Relaxed structures from a DFT study of HCO adsorbed on Rh(111) precovered with 2.5 Me-amd per nm²

They can include metastable forms and reference structures, such as a clean host or a free molecule. Learned potentials proposed many of the starting structures, and made any amorphous part.

A slab (C17H37N8ORh100), relaxed in rev-vdW-DF2 with the first 50 atoms held:
163
Lattice="13.4753 0 0 -6.7377 11.67 0 0 0 25" pbc="T T F"
Rh 0 1.556 6
Rh 2.695 1.556 6
Rh 5.39 1.556 6
Rh 8.085 1.556 6
Rh 10.78 1.556 6
Rh -1.347 3.89 6
Rh 1.348 3.89 6
Rh 4.043 3.89 6
Rh 6.738 3.89 6
Rh 9.433 3.89 6
Rh -2.695 6.224 6
Rh 0 6.224 6
Rh 2.695 6.224 6
Rh 5.39 6.224 6
Rh 8.085 6.224 6
Rh -4.043 8.558 6
Rh -1.347 8.558 6
Rh 1.348 8.558 6
Rh 4.043 8.558 6
Rh 6.738 8.558 6
Rh -5.39 10.892 6
Rh -2.695 10.892 6
Rh 0 10.892 6
Rh 2.695 10.892 6
Rh 5.39 10.892 6
Rh 1.348 0.778 8.2
Rh 4.043 0.778 8.2
Rh 6.738 0.778 8.2
Rh 9.433 0.778 8.2
Rh 12.128 0.778 8.2
Rh 0 3.112 8.2
Rh 2.695 3.112 8.2
Rh 5.39 3.112 8.2
Rh 8.085 3.112 8.2
Rh 10.78 3.112 8.2
Rh -1.347 5.446 8.2
Rh 1.348 5.446 8.2
Rh 4.043 5.446 8.2
Rh 6.738 5.446 8.2
Rh 9.433 5.446 8.2
Rh -2.695 7.78 8.2
Rh 0 7.78 8.2
Rh 2.695 7.78 8.2
Rh 5.39 7.78 8.2
Rh 8.085 7.78 8.2
Rh -4.043 10.114 8.2
Rh -1.347 10.114 8.2
Rh 1.348 10.114 8.2
Rh 4.043 10.114 8.2
Rh 6.738 10.114 8.2
Rh 1.349 2.337 10.34
Rh 8.093 4.669 10.344
Rh -0.008 9.331 10.341
Rh 5.398 9.333 10.345
Rh 2.697 0.001 10.373
Rh -1.352 2.344 10.377
Rh 4.047 2.35 10.372
Rh 6.75 2.323 10.372
Rh 9.421 2.327 10.369
Rh -2.684 4.657 10.373
Rh -0.002 4.67 10.37
Rh 2.71 4.661 10.369
Rh 5.398 4.667 10.374
Rh -4.037 6.992 10.356
Rh -1.34 6.996 10.376
Rh 1.34 6.988 10.378
Rh 4.058 6.995 10.376
Rh 6.735 6.998 10.382
Rh -5.38 9.341 10.401
Rh -2.71 9.338 10.396
Rh 2.692 9.345 10.372
Rh -6.724 11.664 10.371
Rh -1.361 11.665 10.371
Rh 1.345 11.666 10.374
Rh 4.033 11.663 10.376
Rh 0.008 1.562 12.502
Rh 2.694 1.583 12.505
Rh 5.392 1.558 12.499
Rh 10.805 1.556 12.504
Rh 1.359 3.881 12.499
Rh 6.759 3.88 12.503
Rh 9.427 3.864 12.501
Rh 2.682 6.239 12.505
Rh -1.335 8.562 12.504
Rh 1.337 8.559 12.504
Rh 4.038 8.561 12.505
Rh 6.717 8.564 12.513
Rh -0.015 10.879 12.501
Rh 5.393 10.892 12.506
Rh 8.093 1.54 12.645
Rh -1.342 3.891 12.643
Rh 4.044 3.898 12.643
Rh -2.726 6.217 12.613
Rh -0.016 6.219 12.636
Rh 5.387 6.217 12.645
Rh 8.091 6.191 12.623
Rh -4.049 8.567 12.574
Rh -5.383 10.907 12.648
Rh -2.696 10.9 12.634
Rh 2.696 10.897 12.65
C 9.433 6.576 14.165
O -4.059 7.819 14.55
N 8.173 1.401 14.689
N -1.235 4.035 14.682
N 4.109 4.043 14.684
N -0.026 6.028 14.675
N 5.29 6.055 14.687
N -2.845 10.879 14.67
N -5.175 10.961 14.684
N 2.598 11.049 14.694
H 2.777 2.43 14.795
H 10.844 2.488 14.833
H 6.869 3.032 14.793
H 0.746 7.962 14.833
H 6.093 7.98 14.799
H 3.388 9.116 14.808
H -0.765 11.062 14.81
H 6.255 11.363 14.819
H 9.457 5.819 14.983
C 8.81 0.424 15.343
C -0.511 4.961 15.319
C 4.764 5.01 15.335
C -4.01 10.802 15.321
C 0.694 7.04 15.437
C -1.61 10.71 15.426
C 7.551 2.475 15.457
C 3.482 2.971 15.452
C 11.612 2.973 15.46
C 5.928 7.113 15.462
C 3.202 9.974 15.476
C 7.073 11.012 15.471
H 1.738 6.735 15.653
H -1.421 9.648 15.678
H -1.142 2.188 15.759
H 4.22 2.229 15.814
H 8.293 3.2 15.846
H 6.92 6.813 15.849
H 6.784 10.018 15.863
H 4.174 10.266 15.914
H 0.416 0.051 16.316
H 6.95 2.088 16.301
H 2.901 3.356 16.31
H 5.295 7.452 16.303
H 2.535 9.626 16.286
H 11.109 3.364 16.363
H 0.184 7.291 16.384
H -1.61 11.306 16.358
C 8.944 0.5 16.85
C -0.219 4.792 16.796
C 4.922 4.925 16.84
C -3.994 10.518 16.807
H 0.774 5.191 17.04
H -3.237 9.757 17.034
H -0.237 3.735 17.082
H 9.877 0.032 17.185
H 8.942 1.538 17.197
H 4.892 3.886 17.185
H 5.877 5.36 17.156
H -4.959 10.141 17.155
H -0.956 5.325 17.42
H 4.119 5.475 17.359
H -3.748 11.423 17.39
H 1.373 11.647 17.351

A slab (C17H37N8ORh100), relaxed in rev-vdW-DF2 with the first 50 atoms held:
163
Lattice="13.4753 0 0 -6.7377 11.67 0 0 0 25" pbc="T T F"
Rh 0 1.556 6
Rh 2.695 1.556 6
Rh 5.39 1.556 6
Rh 8.085 1.556 6
Rh 10.78 1.556 6
Rh -1.347 3.89 6
Rh 1.348 3.89 6
Rh 4.043 3.89 6
Rh 6.738 3.89 6
Rh 9.433 3.89 6
Rh -2.695 6.224 6
Rh 0 6.224 6
Rh 2.695 6.224 6
Rh 5.39 6.224 6
Rh 8.085 6.224 6
Rh -4.043 8.558 6
Rh -1.347 8.558 6
Rh 1.348 8.558 6
Rh 4.043 8.558 6
Rh 6.738 8.558 6
Rh -5.39 10.892 6
Rh -2.695 10.892 6
Rh 0 10.892 6
Rh 2.695 10.892 6
Rh 5.39 10.892 6
Rh 1.348 0.778 8.2
Rh 4.043 0.778 8.2
Rh 6.738 0.778 8.2
Rh 9.433 0.778 8.2
Rh 12.128 0.778 8.2
Rh 0 3.112 8.2
Rh 2.695 3.112 8.2
Rh 5.39 3.112 8.2
Rh 8.085 3.112 8.2
Rh 10.78 3.112 8.2
Rh -1.347 5.446 8.2
Rh 1.348 5.446 8.2
Rh 4.043 5.446 8.2
Rh 6.738 5.446 8.2
Rh 9.433 5.446 8.2
Rh -2.695 7.78 8.2
Rh 0 7.78 8.2
Rh 2.695 7.78 8.2
Rh 5.39 7.78 8.2
Rh 8.085 7.78 8.2
Rh -4.043 10.114 8.2
Rh -1.347 10.114 8.2
Rh 1.348 10.114 8.2
Rh 4.043 10.114 8.2
Rh 6.738 10.114 8.2
Rh 1.348 2.337 10.34
Rh 8.091 4.667 10.339
Rh -0.006 9.331 10.342
Rh 5.395 9.337 10.343
Rh 2.698 0 10.375
Rh 4.046 2.349 10.374
Rh 6.749 2.322 10.369
Rh 9.423 2.332 10.373
Rh -1.354 2.35 10.38
Rh -2.681 4.667 10.387
Rh -0.004 4.673 10.372
Rh 2.707 4.661 10.368
Rh 5.392 4.666 10.372
Rh -4.039 7.001 10.355
Rh -1.343 6.992 10.385
Rh 1.34 6.991 10.378
Rh 4.054 6.996 10.373
Rh 6.727 6.997 10.378
Rh -5.375 9.341 10.412
Rh -2.702 9.339 10.389
Rh 2.694 9.349 10.373
Rh -6.723 11.665 10.373
Rh -1.359 11.665 10.369
Rh 1.347 11.669 10.374
Rh 4.034 11.668 10.377
Rh 0.007 1.565 12.503
Rh 2.692 1.581 12.505
Rh 5.391 1.556 12.499
Rh 10.803 1.566 12.506
Rh 1.36 3.88 12.497
Rh 6.756 3.878 12.496
Rh 9.423 3.892 12.514
Rh 2.684 6.24 12.503
Rh 8.061 6.195 12.497
Rh -1.321 8.57 12.502
Rh 1.341 8.564 12.505
Rh 4.04 8.563 12.507
Rh 6.718 8.561 12.515
Rh -0.012 10.884 12.501
Rh 5.395 10.892 12.506
Rh 8.096 1.548 12.644
Rh -1.344 3.899 12.644
Rh 4.043 3.898 12.642
Rh 0.004 6.219 12.646
Rh -4.065 8.537 12.585
Rh -2.698 10.897 12.633
Rh 5.378 6.221 12.65
Rh -2.727 6.251 12.686
Rh -5.38 10.903 12.65
Rh 2.699 10.902 12.651
C -3.131 6.854 14.456
N 8.172 1.405 14.688
N -1.208 4.025 14.685
N 4.104 4.047 14.685
N 0.032 5.998 14.683
N 5.324 6.035 14.687
O -3.76 7.916 14.694
N -2.841 10.899 14.669
N -5.171 10.964 14.686
N 2.607 11.058 14.695
H 2.732 2.47 14.8
H 10.842 2.506 14.845
H 6.85 3.02 14.792
H 6.155 7.948 14.813
H 3.41 9.13 14.811
H -0.761 11.095 14.799
H 6.256 11.351 14.817
H 0.805 7.93 14.859
C 8.814 0.431 15.343
C -0.455 4.928 15.321
C 4.79 4.994 15.335
H -2.795 6.248 15.334
C -4.003 10.832 15.325
C 0.779 6.994 15.443
C -1.603 10.75 15.425
C 7.544 2.475 15.455
C 3.463 2.982 15.45
C 11.636 2.962 15.461
C 6.015 7.063 15.458
C 3.216 9.987 15.478
C 7.078 11.022 15.475
H 1.831 6.686 15.61
H -1.128 2.157 15.727
H -1.407 9.694 15.695
H 4.188 2.216 15.788
H 8.279 3.212 15.834
H 7.023 6.739 15.782
H 6.798 10.035 15.889
H 4.185 10.285 15.92
H 0.415 0.08 16.304
H 6.953 2.086 16.305
H 2.91 3.37 16.325
H 5.434 7.385 16.342
H 2.549 9.634 16.287
H -1.602 11.363 16.345
H 11.165 3.347 16.384
H 0.306 7.22 16.415
C 8.948 0.512 16.85
C -0.129 4.726 16.788
C 4.98 4.887 16.834
C -3.985 10.592 16.819
H -0.14 3.662 17.048
H 0.869 5.119 17.019
H 5.966 5.268 17.127
H -3.205 9.865 17.075
H 9.878 0.041 17.188
H 8.953 1.552 17.192
H 4.905 3.849 17.173
H -4.94 10.194 17.173
H -0.851 5.241 17.444
H 4.223 5.477 17.379
H -3.775 11.522 17.375
H 1.375 11.666 17.353

A slab (C17H37N8ORh100), relaxed in rev-vdW-DF2 with the first 50 atoms held:
163
Lattice="13.4753 0 0 -6.7377 11.67 0 0 0 25" pbc="T T F"
Rh 0 1.556 6
Rh 2.695 1.556 6
Rh 5.39 1.556 6
Rh 8.085 1.556 6
Rh 10.78 1.556 6
Rh -1.347 3.89 6
Rh 1.348 3.89 6
Rh 4.043 3.89 6
Rh 6.738 3.89 6
Rh 9.433 3.89 6
Rh -2.695 6.224 6
Rh 0 6.224 6
Rh 2.695 6.224 6
Rh 5.39 6.224 6
Rh 8.085 6.224 6
Rh -4.043 8.558 6
Rh -1.347 8.558 6
Rh 1.348 8.558 6
Rh 4.043 8.558 6
Rh 6.738 8.558 6
Rh -5.39 10.892 6
Rh -2.695 10.892 6
Rh 0 10.892 6
Rh 2.695 10.892 6
Rh 5.39 10.892 6
Rh 1.348 0.778 8.2
Rh 4.043 0.778 8.2
Rh 6.738 0.778 8.2
Rh 9.433 0.778 8.2
Rh 12.128 0.778 8.2
Rh 0 3.112 8.2
Rh 2.695 3.112 8.2
Rh 5.39 3.112 8.2
Rh 8.085 3.112 8.2
Rh 10.78 3.112 8.2
Rh -1.347 5.446 8.2
Rh 1.348 5.446 8.2
Rh 4.043 5.446 8.2
Rh 6.738 5.446 8.2
Rh 9.433 5.446 8.2
Rh -2.695 7.78 8.2
Rh 0 7.78 8.2
Rh 2.695 7.78 8.2
Rh 5.39 7.78 8.2
Rh 8.085 7.78 8.2
Rh -4.043 10.114 8.2
Rh -1.347 10.114 8.2
Rh 1.348 10.114 8.2
Rh 4.043 10.114 8.2
Rh 6.738 10.114 8.2
Rh 1.342 2.329 10.343
Rh 4.045 7.005 10.341
Rh -2.693 9.335 10.343
Rh 4.044 2.342 10.376
Rh 6.743 2.344 10.369
Rh 9.447 2.32 10.366
Rh 12.113 2.338 10.404
Rh -0.009 4.662 10.376
Rh 2.713 4.659 10.373
Rh 5.394 4.669 10.369
Rh 8.074 4.661 10.374
Rh 10.778 4.664 10.37
Rh -4.032 6.99 10.371
Rh -1.358 6.994 10.369
Rh 1.341 7.01 10.377
Rh 6.742 7.017 10.377
Rh 0.005 9.334 10.369
Rh 2.688 9.329 10.375
Rh 5.399 9.331 10.372
Rh 8.082 9.335 10.373
Rh -6.729 11.667 10.378
Rh -4.056 11.66 10.38
Rh -1.332 11.665 10.378
Rh 1.34 11.665 10.371
Rh 4.046 11.651 10.357
Rh 2.692 1.55 12.512
Rh 5.381 1.525 12.502
Rh 0.014 1.572 12.505
Rh 8.081 1.56 12.498
Rh 1.364 3.893 12.503
Rh 9.411 3.896 12.499
Rh 0.021 6.234 12.506
Rh 2.701 6.22 12.501
Rh 5.391 6.236 12.503
Rh 8.084 6.224 12.507
Rh 4.041 8.529 12.5
Rh -4.025 8.552 12.497
Rh -1.363 8.554 12.504
Rh -2.695 10.881 12.509
Rh 10.771 1.599 12.591
Rh -1.331 3.916 12.65
Rh 6.732 3.886 12.636
Rh -2.687 6.228 12.643
Rh 1.351 8.56 12.64
Rh 6.736 8.561 12.642
Rh -5.403 10.883 12.647
Rh 0.01 10.883 12.636
Rh 2.712 10.891 12.607
Rh 5.361 10.896 12.613
Rh 4.056 3.882 12.657
C 4.03 11.25 14.158
O 10.741 0.82 14.551
N 6.596 3.85 14.679
N 4.263 3.903 14.699
N -1.396 4.103 14.687
N -2.583 6.113 14.683
N 1.202 8.679 14.68
N 6.803 8.698 14.686
N -5.483 10.704 14.688
N 0.114 10.739 14.677
H 2.126 0.931 14.803
H 6.235 1.063 14.81
H -0.097 2.468 14.798
H 8.658 3.48 14.76
H 2.183 3.746 14.813
H 2.468 7.026 14.825
H 5.495 7.066 14.773
H -3.358 8.055 14.782
H 4.029 10.488 14.973
C 5.437 3.924 15.342
C -2.037 5.081 15.336
C 0.555 9.655 15.323
C 7.45 9.668 15.338
C 7.841 3.785 15.438
C 1.721 7.552 15.444
C 1.891 0.086 15.472
C 6.289 0.169 15.453
C -0.729 3.069 15.475
C 3.038 3.895 15.492
C -3.18 7.197 15.455
C 6.138 7.65 15.454
H 0.93 6.816 15.693
H -1.478 11.623 15.8
H 12.029 2.371 15.939
H 8.12 4.769 15.863
H 6.858 6.94 15.907
H 9.316 6.914 15.887
H -3.889 11.424 15.919
H 2.87 4.853 16.02
H 3.026 3.074 16.233
H -0.071 3.502 16.25
H 5.489 8.061 16.25
H 6.92 0.423 16.325
H 1.232 0.465 16.275
H 7.8 3.038 16.251
H -2.517 7.548 16.267
H 2.226 7.873 16.374
C -2.137 5.013 16.846
C 0.307 9.527 16.812
C 7.578 9.609 16.846
C 5.45 4.024 16.853
H 0.184 8.476 17.098
H -0.601 10.066 17.106
H -2.214 3.973 17.184
H 6.365 4.508 17.213
H 4.594 4.601 17.219
H -3.015 5.556 17.213
H 7.439 8.592 17.225
H -4.907 9.958 17.165
H 5.397 3.023 17.315
H -1.245 5.452 17.325
H 6.829 10.257 17.331
H 1.146 9.939 17.398

A slab (C17H37N8ORh100), relaxed in rev-vdW-DF2 with the first 50 atoms held:
163
Lattice="13.4753 0 0 -6.7377 11.67 0 0 0 25" pbc="T T F"
Rh 0 1.556 6
Rh 2.695 1.556 6
Rh 5.39 1.556 6
Rh 8.085 1.556 6
Rh 10.78 1.556 6
Rh -1.347 3.89 6
Rh 1.348 3.89 6
Rh 4.043 3.89 6
Rh 6.738 3.89 6
Rh 9.433 3.89 6
Rh -2.695 6.224 6
Rh 0 6.224 6
Rh 2.695 6.224 6
Rh 5.39 6.224 6
Rh 8.085 6.224 6
Rh -4.043 8.558 6
Rh -1.347 8.558 6
Rh 1.348 8.558 6
Rh 4.043 8.558 6
Rh 6.738 8.558 6
Rh -5.39 10.892 6
Rh -2.695 10.892 6
Rh 0 10.892 6
Rh 2.695 10.892 6
Rh 5.39 10.892 6
Rh 1.348 0.778 8.2
Rh 4.043 0.778 8.2
Rh 6.738 0.778 8.2
Rh 9.433 0.778 8.2
Rh 12.128 0.778 8.2
Rh 0 3.112 8.2
Rh 2.695 3.112 8.2
Rh 5.39 3.112 8.2
Rh 8.085 3.112 8.2
Rh 10.78 3.112 8.2
Rh -1.347 5.446 8.2
Rh 1.348 5.446 8.2
Rh 4.043 5.446 8.2
Rh 6.738 5.446 8.2
Rh 9.433 5.446 8.2
Rh -2.695 7.78 8.2
Rh 0 7.78 8.2
Rh 2.695 7.78 8.2
Rh 5.39 7.78 8.2
Rh 8.085 7.78 8.2
Rh -4.043 10.114 8.2
Rh -1.347 10.114 8.2
Rh 1.348 10.114 8.2
Rh 4.043 10.114 8.2
Rh 6.738 10.114 8.2
Rh 9.435 2.343 10.341
Rh 2.698 4.666 10.34
Rh -0.005 9.331 10.342
Rh 8.084 9.329 10.344
Rh 10.783 0.006 10.371
Rh 1.358 2.322 10.368
Rh 4.033 2.326 10.371
Rh 6.731 2.347 10.38
Rh -1.343 2.35 10.371
Rh -2.685 4.678 10.394
Rh 0.001 4.667 10.375
Rh 5.395 4.668 10.37
Rh 8.077 4.665 10.378
Rh -1.346 6.992 10.399
Rh 1.339 6.995 10.372
Rh 4.056 7 10.376
Rh 6.727 6.998 10.373
Rh 9.424 7.002 10.355
Rh -2.697 9.341 10.379
Rh 2.695 9.347 10.374
Rh 5.39 9.351 10.371
Rh -4.044 11.663 10.375
Rh -1.359 11.662 10.382
Rh 1.363 11.665 10.377
Rh 6.724 11.664 10.375
Rh -0.002 1.555 12.499
Rh 5.408 1.566 12.508
Rh 8.09 1.561 12.505
Rh 10.778 1.576 12.503
Rh 1.371 3.881 12.498
Rh 4.027 3.884 12.505
Rh 9.43 3.877 12.505
Rh 2.697 6.213 12.503
Rh 4.028 8.534 12.502
Rh -1.332 8.579 12.507
Rh 1.347 8.556 12.508
Rh 6.72 8.571 12.497
Rh -5.409 10.882 12.505
Rh 0.006 10.895 12.51
Rh 2.705 1.552 12.639
Rh -1.339 3.892 12.636
Rh 6.743 3.909 12.64
Rh -2.684 6.227 12.569
Rh 0.009 6.216 12.643
Rh 5.389 6.218 12.643
Rh 8.095 6.254 12.616
Rh -4.075 8.57 12.621
Rh 5.377 10.894 12.639
Rh -2.701 10.902 12.65
Rh 2.7 10.89 12.653
C 9.066 7.221 14.165
O -3.326 6.613 14.549
N 2.801 1.444 14.679
N -1.278 4.046 14.672
N 6.609 4.039 14.682
N -0.062 6.035 14.679
N 5.469 6.072 14.683
N 2.901 10.871 14.695
N 5.233 10.904 14.683
N -2.811 11.07 14.695
H 11.366 2.134 14.82
H 7.91 2.41 14.817
H 1.531 3.105 14.796
H 1.307 7.607 14.821
H 4.776 8.041 14.815
H -2.061 9.12 14.813
H 0.84 10.548 14.811
H 7.307 10.631 14.784
H 8.399 7.579 14.983
C 3.428 0.462 15.336
C 5.947 5.003 15.329
C -0.782 5.107 15.317
C 4.07 10.954 15.341
C 2.244 2.559 15.438
C 11.463 3.045 15.435
C 6.476 10.934 15.446
C 7.177 2.938 15.451
C 0.572 7.09 15.461
C 4.86 7.149 15.457
C -2.258 9.972 15.483
C 1.673 10.817 15.482
H 6.409 2.195 15.746
H 10.44 3.385 15.689
H -0.025 0.28 15.818
H 3.021 3.283 15.751
H 3.838 6.893 15.798
H -0.153 7.848 15.812
H 8.158 0.124 15.939
H -1.301 10.243 15.968
H 1.686 2.219 16.33
H 1.118 6.685 16.333
H 5.473 7.428 16.334
H -2.966 9.62 16.256
H 1.721 10.052 16.279
H 6.462 10.229 16.297
H -1.485 2.766 16.366
H 7.709 3.289 16.353
C 3.574 0.562 16.841
C 5.727 4.88 16.823
C -1.055 5.256 16.798
C 4.075 11.107 16.848
H -2.068 4.907 17.032
H 5.656 3.829 17.124
H 4.802 5.383 17.126
H -0.984 6.303 17.109
H 11.689 0.003 17.183
H 3.71 1.605 17.152
H 3.18 11.634 17.195
H -2.303 11.656 17.198
H 4.1 10.124 17.348
H 2.677 0.176 17.355
H -0.344 4.669 17.404
H 6.558 5.334 17.389
